Computed values

## Ir(111) surface with a 1/4 ML (2×2) oxygen overlayer in fcc hollow sites, C atom (bonded to O and Co; one of 2 alike) of intact adsorbed Co(CO)3(NO), surface coverage 0.98 nm⁻²
r2SCAN on r2SCAN+rVV10 geometries results
remark: partly dissociated, with a bond stretched by over 18%; at best metastable, as a reacted form is lower
ground-state Bader charge of C: 1.05 e
Bader charge on core-ionised C, counting the hole's positive charge: 0.43 e
adsorbate's uptake of Bader electrons in response to core ionisation (overstates the charge transfer): 0.95
full span of initial-state C 1s XPS shifts within the set of like atoms (highest − lowest): 0.07 eV